Simulation summary

orthorhombic YAlGa (space group Cmcm)
functional: PBEsol
density of states within about 0.2 eV of the Fermi level: 0.466 states/eV per atom

tetragonal ordered W₀.₅Mo₀.₅O₃ (space group I4/mmm), +0.75% biaxial strain in the (100) plane
functional: PBEsol
lattice constant c: 15.33 Å
density: 5.638 g/cm³
mean distance to the nearest neighbour: 1.876 Å
shortest distance from W to its first shell of neighbours: 1.852 Å
longest distance from W to its first shell of neighbours: 1.942 Å
strain normal to the (100) plane: -0.585 %

rhombohedral lutetium orthoaluminate (space group R32)
functional: PBE
hole mass (harmonic mean over directions): 1.636 m_e

rhombohedral ordered Zr₀.₅Ti₀.₅C (space group R3̄m)
functional: PBE
density of states within about 0.2 eV of the Fermi level: 0.152 states/eV per atom
mean Fermi velocity: 5.538 10⁵ m/s

trigonal ordered GaSe₀.₇₅S₀.₂₅ (space group P3m1)
functional: PBE
calculated band gap: 1.0 eV

HfGe2 (space group Cmcm), +1% biaxial strain in the (001) plane
functional: AM05+SOC
calculated band gap: 0.0 eV
expt.: unstrained HfGe2 (Cmcm): band gap = 0 eV (a metal, no gap)

rhombohedral Nb₅C₂N₃ (space group R3̄m), at 8 GPa
functional: PBE
density of states within about 0.2 eV of the Fermi level: 0.426 states/eV per atom

orthorhombic NbMo (space group Cmmm), +2.25% shear strain between [010] and [100]
functional: PBE
lowest optical phonon at the zone centre (negative if imaginary): 189.8 cm⁻¹